- tetragonal zircon BiVO4 (I41/amd, No. 141), (001) in-plane biaxial strain of -2.4%: PBEsol me* 1.00 m_0
- chalcopyrite ZnSiP2 (I-42d): PBEsol me* 0.34 m_0; vs observed: electron mass 0.4 m_e (single crystal)